Simulation summary

## a-InGaZnO4 (low density, 4.75 g/cc), O atom (bonded to 2 In, 1 Ga and 1 Zn; 2.80 Å from the defect) at an O vacancy (charge +2; the missing O was bonded to 1 In and 3 Zn; nearest metals In at 2.0 Å, Zn at 2.0 Å, Zn at 2.3 Å, Zn at 3.1 Å and Zn at 3.2 Å)
r²SCAN results
remark: not checked against measurements; a learned potential made the glass; without the cell's charged background, about 0.2 eV higher per unit of positive charge; with the core hole its sign may differ
initial-state chemical shift of the O 1s binding energy from its mean in the defect-free film: 0.30 eV
O 1s binding energy shift in the initial-state approximation, relative to the same atom without the defect: -0.04 eV

## amorphous gallium zinc oxide with an atomic Ga:Zn ratio of 1:2, O atom (bonded to 2 Ga and 2 Zn; 3.37 Å from the defect) at interstitial H (charge -1; as a hydroxyl; nearest metals Ga at 2.4 Å, Zn at 2.5 Å, Zn at 2.5 Å, Zn at 2.6 Å and Zn at 3.0 Å)
r²SCAN results
remark: not checked against measurements; a learned potential made the glass; it may ionize in a larger cell; metals trap two of the electrons, and in HSE06 such forms are almost never as stable as charge +1; without the cell's charged background, about 0.2 eV higher per unit of positive charge; with the core hole its sign may differ
initial-state chemical shift of the O 1s binding energy from its mean in the defect-free film: 0.18 eV
O 1s binding energy shift in the initial-state approximation, relative to the same atom without the defect: 0.17 eV

## a-InGaZnO (In:Ga:Zn = 2:2:1), O atom (bonded to 3 In; 3.08 Å from the defect) at interstitial H (charge -1; as a hydroxyl; nearest metals Zn at 2.4 Å, Ga at 2.5 Å, In at 2.5 Å, In at 3.0 Å and Ga at 3.2 Å)
r²SCAN results
remark: not checked against measurements; a learned potential made the glass; it may ionize in a larger cell; metals trap two of the electrons, and in HSE06 such forms are almost never as stable as charge +1; without the cell's charged background, about 0.2 eV higher per unit of positive charge; with the core hole its sign may differ
initial-state chemical shift of the O 1s binding energy from its mean in the defect-free film: 0.01 eV
O 1s binding energy shift in the initial-state approximation, relative to the same atom without the defect: -0.10 eV

## a-InGaZnO (In:Ga:Zn = 1:3:2), O atom (bonded to 3 Ga; 2.53 Å from the defect) at interstitial H (charge -1; as a hydroxyl; nearest metals Zn at 2.3 Å, Ga at 2.4 Å, Ga at 2.4 Å, In at 2.8 Å and In at 3.2 Å)
r²SCAN results
remark: not checked against measurements; a learned potential made the glass; metals trap two of the electrons, and in HSE06 such forms are almost never as stable as charge +1; includes a lasting rearrangement of the glass; without the cell's charged background, about 0.2 eV higher per unit of positive charge; with the core hole its sign may differ
initial-state chemical shift of the O 1s binding energy from its mean in the defect-free film: 0.47 eV
O 1s binding energy shift in the initial-state approximation, relative to the same atom without the defect: -0.07 eV

## amorphous In-Ga oxide (In:Ga = 1:5), O atom (bonded to 3 Ga; 3.72 Å from the defect) at interstitial H (charge +1; as a hydroxyl; nearest metals Ga at 2.4 Å, Ga at 2.5 Å, In at 2.5 Å, Ga at 2.8 Å and Ga at 2.9 Å)
r²SCAN results
remark: not checked against measurements; a learned potential made the glass; without the cell's charged background, about 0.2 eV higher per unit of positive charge; with the core hole its sign may differ
initial-state chemical shift of the O 1s binding energy from its mean in the defect-free film: -0.03 eV
O 1s binding energy shift in the initial-state approximation, relative to the same atom without the defect: 0.16 eV

## a-InGaZnO (In:Ga:Zn = 1:3:6), O atom (bonded to 2 In and 2 Zn; 2.91 Å from the defect) at interstitial H (charge -1; as H on metal; nearest metals Zn at 1.7 Å, In at 1.9 Å, Zn at 2.8 Å, Zn at 2.9 Å and Zn at 3.2 Å)
r²SCAN results
remark: not checked against measurements; a learned potential made the glass; usually not the lowest form at this charge; without the cell's charged background, about 0.2 eV higher per unit of positive charge; with the core hole its sign may differ
initial-state chemical shift of the O 1s binding energy from its mean in the defect-free film: -0.05 eV
O 1s binding energy shift in the initial-state approximation, relative to the same atom without the defect: -0.22 eV

## amorphous indium gallium oxide with an atomic In:Ga ratio of 3:1, O atom (bonded to 3 In; 3.23 Å from the defect) at an O vacancy (charge 0; the missing O was bonded to 1 In and 2 Ga; nearest metals Ga at 1.5 Å, In at 1.9 Å, Ga at 2.4 Å, Ga at 2.7 Å and Ga at 3.5 Å)
r²SCAN results
remark: not checked against measurements; a learned potential made the glass; with the core hole its sign may differ
initial-state chemical shift of the O 1s binding energy from its mean in the defect-free film: -0.35 eV
O 1s binding energy shift in the initial-state approximation, relative to the same atom without the defect: 0.06 eV

## amorphous indium gallium oxide with an atomic In:Ga ratio of 1:1, O atom (bonded to 2 In and 2 Ga; 3.50 Å from the defect) at an O vacancy holding one H (charge +1; as H on metal; the missing O was bonded to 3 In and 1 Ga; nearest metals Ga at 1.8 Å, In at 2.3 Å, In at 2.4 Å, Ga at 3.2 Å and In at 3.3 Å)
r²SCAN results
remark: not checked against measurements; a learned potential made the glass; without the cell's charged background, about 0.2 eV higher per unit of positive charge; with the core hole its sign may differ
initial-state chemical shift of the O 1s binding energy from its mean in the defect-free film: 0.48 eV
O 1s binding energy shift in the initial-state approximation, relative to the same atom without the defect: 0.30 eV